r2SCAN+rVV10 gives the etch step (*N)2(*NH)Si(NH2) + HF(g) → (*N)(*NH)SiF(NH2) + *NH (HF breaking the Si-N back bond (to *N), with a neighbouring group of the surface as the proton's relay) on (0001) surface of β-Si<sub>3</sub>N<sub>4</sub> with 6.0 NH<sub>2</sub> nm⁻² and 6.0 NH nm⁻² (simulation cell with a 1.50 nm² cross-section parallel to the surface) a zero-point correction to the reaction energy (from the separated reactants to the product) of 0.10 eV.
r2SCAN+rVV10//rev-vdW-DF2 gives Ir(MeCp) adsorbed on Ir(111) precovered with 3.7 N per nm² (1.61 nm² of surface per periodic cell) (remark: the same calculation in rev-vdW-DF2 missed its lab check on clean surfaces; the clean surface's cell may differ in width) a change in adsorption energy from the clean surface (positive if weaker) of 0.06 eV.
LAK on r2SCAN geometries gives an O atom (bonded to 4 Zn; 3.81 Å from the defect) at an O vacancy (charge 0; the missing O was bonded to 2 In and 2 Zn; nearest metals Zn at 1.8 Å, In at 2.2 Å, In at 2.2 Å, Zn at 2.4 Å and Zn at 3.1 Å) in amorphous InZnO_x (In/Zn = 1/3) (remark: such values missed their lab check; a learned potential made the glass; it may ionize in a larger cell) a quadrupole coupling C_Q of ¹⁷O of -1.77 MHz.
rev-vdW-DF2 predicts that the band of the twist of CH2 bonded to C and O (3 modes per cell) at the reacting site after the step O-H* + Si(OEt)4 → O-Si(OEt)3* + EtOH on a-InGaZnO<sub>4</sub> terminated by OH at an areal density of 6.9 nm⁻² (cell covering 1.2 square nanometres) (remark: such values missed their lab check in r2SCAN+rVV10; one small patch, and a learned potential made the glass; the product may have lower forms) has a harmonic wavenumber (intensity-weighted mean) of 1269 cm-1.